Calculated properties

## In-Ga-Zn oxide (amorphous, 5:1:6 metal atomic ratio), O atom (bonded to 1 In and 3 Zn; 3.56 Å from the defect) (the higher in coupling of 2 such) at interstitial H (charge -1; as a hydroxyl; nearest metals Zn at 2.3 Å, Zn at 2.6 Å, In at 2.7 Å, In at 2.9 Å and In at 2.9 Å)
HSE06 on r²SCAN geometries results
remark: such values missed their lab check; a learned potential made the glass; it may ionize in a larger cell; metals trap two of the electrons, and in HSE06 such forms are almost never as stable as charge +1; includes a lasting rearrangement of the glass
oxygen-17 quadrupolar coupling C_Q: -1.60 MHz

## third intermediate in the aqueous oxidation of the Ge-Si bond of Ge(SiH3)F2-SiH3 (a cluster model of SiGe) by HO2⁻, 3 further explicit waters, etchant at 1 mol/L, multistep oxidation; at this point: with the bond broken and nothing in its place
B3LYP-D4/C-PCM results
distance between the central Ge and the leaving Si: 5.029 Å

## third transition state in the aqueous cleavage of the Si-O bond of Si(OSi(OH)3)2F-OSi(OH)3 (a cluster model of SiO2) by OH⁻, 3 further explicit waters, etchant at 1 mol/L, associative path; at this point: Si-O breaks
B3LYP-D4/C-PCM results
distance between the central Si and the leaving O: 2.268 Å
magnitude of the imaginary vibrational frequency: 170 cm⁻¹

## periclase (MgO), magnesium-site cobalt (Co_Mg), net magnetization 1 μB (q = +2), 0 μB (q = +1)
HISS results
remark: the spin is unsure; such values missed their lab check
emission FWHM at 0 K for electron capture in charge state +2: 0.68 eV

## AlSb in F-43m, antimony on the aluminum sublattice at the Al-core 90° Shockley partial dislocation, Burgers vector 1/6⟨112⟩, line along ⟨110⟩, glide plane (111), core structure: glide set, with the double-period reconstruction, one defect per 17.5 Å of line
HSE06 on r²SCAN geometries results
remark: the same calculation in r2SCAN missed its lab check in Si; includes the potential of a charged line, which depends on the cell
dislocation binding energy for a Fermi level 0.37 eV above the valence band maximum, positive if attractive: 1.72 eV
dislocation binding energy for a Fermi level 1.15 eV above the valence band maximum, positive if attractive: 1.13 eV

## β-Si₃N₄ (0001) facet functionalized with NH₂ at 6.0/nm² and NH at 6.0/nm², C atom (in a molecule with no bond to the surface; bonded to 3 H and C) of intact adsorbed BuOH, at a coverage of 0.67/nm²
HSE06 ΔSCF on r²SCAN+rVV10 geometries results
remark: its lab check passed, but had no case like this
BE(C 1s) relative to E_vac of the surface prior to adsorption (single-line experimental calibration): 289.21 eV

## CN adlayer on the Al/Cu-terminated (001) surface of η2-CuAl (axis setting b < c < a), lateral cell area: 1.23 nm²
rev-vdW-DF2 results
remark: the surface itself rearranges
electron work function at a surface coverage of 5.7 nm⁻²: 5.09 eV
layer-averaged Bader charge of the adsorbates at a surface density of 5.7 nm⁻²: -1.06 e

## the gas-phase dissociative electron attachment e⁻ + Hf(NMe2)3(OSiH3) → Hf(NMe2)2(OSiH3)⁻ + NMe2
B2GP-PLYP-D3(BJ)//ωB97X-D3(BJ) results
remark: not checked against measurements
reaction threshold energy from thermochemistry at 0 K: 3.79 eV

## H interstitial in 1:1:1 (In:Ga:Mg) amorphous In-Ga-Mg oxide, Fermi level at the conduction band edge, relative to ½H₂
r²SCAN results
remark: a learned potential made the glass; not checked against measurements; some of its traps are shallow in r2SCAN, and may ionise in a larger cell
formation energy standard deviation among defect sites, charge -1: 0.40 eV

## clean Ge(001)-2×1, reaction AsH3(g) → AsH2* + H* (dissociative adsorption; AsH2 goes to the B atom and H to the Ge atom) at the two atoms of one dimer (bare Ge and bare B), 2.56 nm² cell
transition-state theory on HSE06-D3(BJ)//r²SCAN+rVV10 results
remark: r2SCAN+rVV10 missed its lab check on barriers
log₁₀ of the first-order rate constant for reaction from the adsorbed state, in s⁻¹, at 300 °C: 7.2
log₁₀ of the first-order rate constant for reaction from the adsorbed state, in s⁻¹, at 400 °C: 8.1
log₁₀ of the first-order rate constant for reaction from the adsorbed state, in s⁻¹, at 500 °C: 8.7

## In-Ga-Zn oxide (amorphous, 2:1:3 metal atomic ratio), O atom (bonded to 2 In and 2 Zn; 3.60 Å from the defect) at interstitial H (charge +1; as a hydroxyl; nearest metals Zn at 2.4 Å, Ga at 2.4 Å, In at 2.4 Å, Zn at 2.6 Å and In at 2.7 Å)
r²SCAN results
remark: such values missed their lab check; a learned potential made the glass; includes a lasting rearrangement of the glass; the sign means little, as η is near 1
oxygen-17 quadrupolar coupling C_Q: -1.70 MHz
quadrupolar asymmetry: 0.99

## MgZnO2 (Pmc21) with F on 1.56% of the O sites (6.6×10²⁰ cm⁻³), ordered alloy, periodic array of neutral dopants, site beside 2 Mg and 2 Zn, at the undoped r2SCAN lattice, site symmetry m, no spin-orbit coupling
TASK on r²SCAN geometries results
remark: not checked against measurements; another form is close in energy, and other methods may prefer it
energy shift of the top of the valence band on doping, with the cores of the host atoms lined up: -0.007 eV
Bloch spectral weight of the VB edge: 93 %
F character of the VBM: 0.0 %
change in CBM energy due to doping, with the host atom cores as reference: -0.101 eV
spectral weight retained by the conduction band edge: 99 %
F character at the bottom of the conduction band: 0.6 %

## the product complex of the gas-phase protolysis Al(CH3CH(CH3)O)(CH3)2 + CH3OH → Al(CH3O)(CH3)2 + CH3CH(CH3)OH, singlet
PW6B95-D3(BJ)//ωB97X-D3(BJ) results
remark: not checked against measurements
relative enthalpy ΔH at 298 K (isolated reactants taken as zero): -86.2 kJ/mol

## amorphous Ni54Al36N10, melt-quenched, begun with parallel moments
LDA on PBEsol geometries results
remark: a learned potential made the glass
mean local moment magnitude: 0.00 Bohr magnetons
maximum local moment size: 0.00 Bohr magnetons

## gaseous GeF(hmds), name: (bis(trimethylsilyl)amido)fluorogermanium
binary-encounter-Bethe (BEB) theory on G0W0 levels//ωB97X-D3(BJ) results
remark: this method missed its lab check
peak total electron-impact ionisation cross-section: 32.3 Å²

## W(110) clean surface, reaction Cu(acac)2 → Cu(acac)* + acac* (dissociative adsorption), lateral cell area of 1.13 nm²
rev-vdW-DF2//r²SCAN+rVV10 results
remark: not checked against measurements; other bonds change too
overall reaction energy, from the separated reactants to the product: -6.47 eV

## α-cristobalite SiO2(101) with 4.9 single silanols per nm², band of the symmetric C-H stretch of CH3 bonded to Si (3 modes per cell) at the reacting site before the step O-SiMe3* + Sn(NMe2)4 → O-Sn(NMe2)3* + SiMe3(NMe2) (earlier: SiMe3(NMe2) binds at O-H and loses NMe2 as HNMe2), 1.6 nm² cell
GGA-PBEsol results
remark: not checked against measurements
IR intensity per cell from the dynamic dipole normal to the surface: 1.6 km/mol

## titanium diffusion along the Σ11 (332)[1-10] symmetric tilt grain boundary in face-centered cubic aluminum
GGA-PBEsol results
remark: the same calculation in r2SCAN missed its lab check; may depend on the cell's width
Ti interstitial(cy) migration barrier along [1-10]: 0.94 eV

## HCHO* → CH₂* + O* on Cp-precovered Ru(0001) (1.9 Cp/nm²), lateral cell area: 1.59 nm²
RPBE//rev-vdW-DF2 results
remark: the clean surface's cell may differ in width
coverage-induced shift of the transition-state energy from its clean-surface value, both relative to the gas phase: 0.14 eV

## breaking of the Zr-O bond in a cluster model of ZrO₂, ZrF₃-OZr(OH)₃, on reaction with HF in the aqueous phase, with 3 extra explicit water molecules and 1 M etchant, route where the new group first attaches to the metal
r²SCAN-D4/SMD//B3LYP-D4 results
remark: this method missed its lab check; includes the metal's uptake of water; the metal may hold too few waters; forms with a further bridge, which can be much lower, were left out
G_rel of the Zr–F bond-forming, H-transfer transition state TS1 (25 °C, zero at separated reactants): -71.1 kJ/mol
ΔG(INT1) at 25 °C relative to separated reactants (scissile bond intact, incoming non-water ligand coordinated to the metal): -135.2 kJ/mol
free energy of the second transition state (2 hydrogen transfers) with respect to the isolated reactants at 25 °C: -81.9 kJ/mol
second-intermediate free energy referenced to the free reactants (bond not yet broken, entering group other than water bonded to the metal, 25 °C): -138.0 kJ/mol
free energy at 25 °C of the third activated complex (cleavage of the Zr-O bond) with the separated reactants taken as zero: -86.6 kJ/mol

## SiC in P6₃mc, PKA on the C sublattice, 4H, [-1 0.52 0.48 0.73] PKA from one of the symmetry-inequivalent sites, CN = 4 (Si), 192-atom box, 0 K, 45° off a NN direction, impact parameter b = 0.9 Å for Si at 4.3 Å downrange
r²SCAN molecular dynamics results
remark: not checked against measurements; from the kinematics of one head-on collision with a free atom
minimum hydrogen ion kinetic energy to reach the recoil threshold for any stable defect: 91.0 eV
minimum helium ion kinetic energy to reach the recoil threshold for any stable defect: 34.7 eV
minimum boron ion kinetic energy to reach the recoil threshold for any stable defect: 26.1 eV
minimum fluorine ion kinetic energy to reach the recoil threshold for any stable defect: 27.4 eV
minimum argon ion kinetic energy to reach the recoil threshold for any stable defect: 36.6 eV
minimum arsenic ion kinetic energy to reach the recoil threshold for any stable defect: 54.6 eV

## MgZn7Se8 in F-43m, Pt on Zn's site, an ordered alloy, on the 4b site with 4 Se neighbours at a mean 2.47 Å, with the pure elements as reservoirs
rev-vdW-DF2 with HSE06 band edges results
remark: not checked against measurements
formation energy ΔEf with the Fermi level at the center of the bandgap: 2.96 eV
ground-state defect charge for EF − EV = Eg/2: 0.00 e

## zinc-blende ZnS in F-43m, interstitial Co
r²SCAN with HSE06 band edges results
remark: a lower state may be missing; a charge may not be stable
lowest stable charge state: -1 e

## sinoite (Si₂N₂O), interstitial silver (Agᵢ), at the lowest point of the migration energy curve
GGA-PBEsol results
remark: not checked against measurements
V_rel (q = 0): 9.5 Å3

## In-Ga-Zn oxide (amorphous, 2:1:1 metal atomic ratio), O atom (bonded to 2 In and 2 Zn; 3.28 Å from the defect) at an O vacancy (charge +2; the missing O was bonded to 3 In and 1 Zn; nearest metals In at 2.2 Å, In at 2.4 Å, In at 2.4 Å, Zn at 2.9 Å and Ga at 3.5 Å)
r²SCAN results
remark: such values missed their lab check; a learned potential made the glass; includes a lasting rearrangement of the glass; the sign means little, as η is near 1
oxygen-17 quadrupolar coupling C_Q: 1.90 MHz
quadrupolar asymmetry: 0.91

## Ni(C₇H₁₈P₂)₂ in the solid state (where C₇H₁₈P₂ has the SMILES string CP(C)CCCP(C)C), molecular crystal, sp. gr. C2/c, Z(primitive) = 2
PBE0-D4//rev-vdW-DF2 results
remark: the same calculation in rev-vdW-DF2 missed its lab check on differences between like compounds
E_sub (no ZPE or thermal corrections): 100.9 kJ/mol
sublimation enthalpy at 298 K from the static energy with a −2RT correction: 95.9 kJ/mol
D4 vdW part of the vibrationless sublimation energy: 124.2 kJ/mol

## vacuum-separated Hf₀.₅Zr₀.₅O₂ (001) slab containing 6 cation layers and constructed from the monoclinic structure (space group P21/c), Hf–Zr plane-alternated film, 2×1 periodicity, bare, 2 Dy_Hf and 1 V_O per cell of area 53 Å², dopants in the surface cation layer on the lower-vacuum-level side of the undoped film
r²SCAN+rVV10 results
remark: not checked against measurements
average effective coordination number (ECN) of dysprosium atoms: 4.65
mean distance from Dy to its bonded neighbours: 2.208 Å
mean QTAIM charge of Dy: 2.08 e
shortest interatomic distance d(Dy–Dy): 4.11 Å
nearest oxygen vacancy–dysprosium distance: 2.26 Å
change in bond vectors far from the dopant atoms (mean): 0.03 Å

## zero-bias MIM junction of FE HfO₂(001) (Pca2_1) with W(110) on both sides, 8 cation planes thick, bcc W strained to fit the film, abrupt single-domain model, polarization counted from cubic fluorite, with 1/2 N added for each outermost cation at its top interface, polarized toward the top interface, at the interface that the polarization points toward
r²SCAN+rVV10 results
remark: not checked against measurements
areal number density of film Hf to electrode W contacts: 29.3 per nm²
minimum d(Hf–W) across the interface (film Hf, electrode W): 2.86 Å
mean interfacial bond length between film Hf and electrode W: 3.35 Å

## Ga-Zn-O in the amorphous phase (Ga:Zn at. ratio 5:1), O atom (bonded to 3 Ga; 3.52 Å from the defect) at interstitial H (charge -1; as a hydroxyl; nearest metals Ga at 2.5 Å, Zn at 2.6 Å, Ga at 2.7 Å, Zn at 2.8 Å and Ga at 3.0 Å)
r²SCAN results
remark: not checked against measurements; a learned potential made the glass; metals trap two of the electrons; without the cell's charged background, about 0.2 eV higher per unit of positive charge; with the core hole its sign may differ
initial-state O 1s core-level binding energy shift relative to the O average in the defect-free film: -0.56 eV
initial-state contribution to the O 1s binding energy shift, referenced to the same atom with no defect present: 0.02 eV

## wurtzite Al₀.₆₇Sc₀.₃₃N(0001) capacitor with Ru(0001) electrodes under short-circuit boundary conditions, 8 cation planes thick, ordered alloy with zigzag chains of the rarer cation, hcp Ru strained to fit the film, abrupt single-domain model, with 1/3 N added for each outermost cation at its top interface, polarized away from the top interface
RPBE on r²SCAN+rVV10 geometries results
remark: not checked against measurements
normal component of the electric field within the film (negative if directed against the polarisation): -1.5 MV/cm

## cubic Sc₂O₃, oxygen vacancy (V_O), net magnetization 0 μB (q = 0), 1 μB (q = -1)
HISS results
remark: such values missed their lab check
Franck–Condon shift dFC in charge state 0, from the geometry of charge state -1: 0.87 eV
Huang–Rhys factor S for relaxation in charge state 0 from the geometry of charge state -1: 16
effective phonon energy ħΩ in charge state 0, along the 0/-1 configuration coordinate: 47 meV
Franck–Condon shift dFC in charge state -1, from the geometry of charge state 0: 0.74 eV
Huang–Rhys factor S for relaxation in charge state -1 from the geometry of charge state 0: 14
effective phonon energy ħΩ in charge state -1, along the 0/-1 configuration coordinate: 43 meV

## otherwise unpassivated GaN(10-10) surface, reaction H* + H* → H2(g) (recombinative desorption) at two bonded surface atoms (Sc-H and N-H), lateral cell area of 1.32 nm²
transition-state theory on ωB97M-V//r²SCAN+rVV10 results
remark: r2SCAN+rVV10 missed its lab check on barriers
log10(k/s⁻¹) at 700 °C: 7.0
log10(k/s⁻¹) at 900 °C: 8.0
log10(k/s⁻¹) at 1100 °C: 8.7